First-principles data

| Formula | Space group | Method | Result |
|---|---|---|---|
| Fe1 Li2 S4 Si1 | #31 | r2SCAN | inverse absorption coefficient α⁻¹ at 30.4 nm from time-dependent density functional theory 149.0 nm; inverse absorption coefficient α⁻¹ at 58.4 nm from time-dependent density functional theory 19.8 nm; R(30.4 nm) from TDDFT 0.17 %; R(58.4 nm) from TDDFT 7.8 % |
| B19 WIr | #51 | Eliashberg theory (on r²SCAN's linear response, with PBEsol's spin-orbit correction) | λ × mean-squared phonon energy 155.8 meV²; α²F-weighted log-average phonon energy from r2SCAN, including any correction for SOC 17.0 meV |
| N4 Sc1 Ti4 | #87 | r2SCAN | modulus of rigidity 153 GPa; modulus of elasticity 375 GPa |
| B1 C1 Ni1 Sc1 | #129 | r2SCAN | calculated density 4.94 g/cm^3; E_compound − E_competing phases -31 meV/atom; E_coh 6.26 eV per atom; D(E_F) 0.17 per eV per atom |